Q: What does DFT (LDA) give for the (010) facet of GaAlAs$_2$ [Cm] (8.0 Å thick layer)?
A: The electron affinity is 3.91 eV.

Q: What does HSE06@PBE give for the (001) facet of Ruddlesden-Popper barium orthostannate (19.9 Å thick layer)?
A: The electron affinity is 1.04 eV.